First-principles data

Crystal	Symmetry	System	Functional	Remark	Result
(001)-oriented BaSrCu2O4 surface	Amm2	terminated by O over Sr, from the bulk band edges	HSE	-	E_vac − E_CBM 1.4 eV
(01-1)-oriented ordered NiGe0.125Si0.875 surface	P-1	terminated by Ni over Si, Si and Ni	r²SCAN	-	work function Φ 4.7 eV
(100)-oriented Ba2IrPtZn6 surface	Fm-3m	terminated by IrPtZn4 over Ba2Zn2	r²SCAN	-	work function Φ 4.3 eV
monoclinic HfO2	-	oxygen vacancy neighboring a lanthanum dopant on a hafnium site	HSE	-	ε(+/2+) − Ev 0.16 eV; Ec − ε(+/2+) 5.53 eV; ε(0/+) − Ev 3.94 eV; Ec − ε(0/+) 1.75 eV; ε(−/0) − Ev 4.59 eV; Ec − ε(−/0) 1.10 eV
CaZn(CO3)2	R-3	Li on Ca's site, in the growth that favours it most	r2SCAN with HSE06 band edges	further charges may be stable	ΔEf(q = 0) with the Fermi energy at the VBM 1.34 eV; ΔEf(q = -1) with the Fermi energy at the VBM 2.81 eV
BaGe2O5	Cmce	neutral oxygen vacancy, site 8f at 0 -0.01 0.24, O-rich	r²SCAN	-	defect formation enthalpy ΔHf 3.1 eV
Ba2Ga6O11	Pnnm	C on O's site, site 8h at 0.14 0.95 0.16	r2SCAN with HSE06 band edges	further charges may be stable	ε(2+/4+) − Ev 1.90 eV; Ec − ε(2+/4+) 2.64 eV; ε(0/2+) − Ev 2.26 eV; Ec − ε(0/2+) 2.27 eV; ε(−/0) − Ev 2.74 eV; Ec − ε(−/0) 1.80 eV
MgCd3S4	P-43m	Cd vacancy, in the growth that favours it most	r2SCAN+rVV10 with HSE06 band edges	further charges may be stable	formation energy with the Fermi level at midgap 2.31 eV
(011)-oriented Ti6Mn5Pt surface	Immm	terminated by Pt over Ti and, on the other side, terminated by Ti over Mn	r²SCAN	-	mean specific surface energy 2.20 J/m²; average tensile surface stress (τ11 + τ22)/2 0.3 N/m
BaTe4O9	C2/c	oxygen vacancy, site 8f at 0.01 0.5 0.06, in the growth that favours it most	r2SCAN with HSE06 band edges	further charges may be stable	formation energy with the Fermi level at midgap 1.44 eV
(211)-oriented CuVO3 surface	Im-3	terminated by O over O and Cu2V2O2 and, on the other side, terminated by O over O and O	r²SCAN	-	mean specific surface energy 0.67 J/m²; average tensile surface stress (τ11 + τ22)/2 0.5 N/m
(001)-oriented Sc4AsSe4 surface	I4/m	terminated by Sc4AsSe4 over Sc4AsSe4	r²SCAN	-	azimuthally averaged tensile surface stress 1.3 N/m